First-principles data

LiCuS in F-43m, at 4 GPa / r²SCAN+D3(BJ) / lowest zone-center optical phonon frequency (negative if imaginary): 194.2 cm⁻¹ / mean electronic dielectric constant ε_∞: 6.509